r2SCAN+rVV10 run on P41212 SiO2(001) on Fm-3m TaN(100) (remark: this method missed its lab check) finished: static permittivity of the film along the normal = 3.87